DFT results

According to DFT-r2SCAN, Li3Y2ScSe6 (#12) has an electron density of states mass of 1.2 m_e, an effective density of conduction states at 300 K of 3.2e+19 per cm³, a distance to the next conduction band of 0.40 eV, a hole mass of 0.79 m_e, a hole density of states mass of 2.3 m_e and an effective density of valence states at 300 K of 8.7e+19 per cm³.